## La₄RuCu₂Au in Pmm2
r²SCAN results
bulk elastic modulus: 60 GPa

## MoPd7 in I4/mmm
MEAM (force field) results
bulk elastic modulus: 208 GPa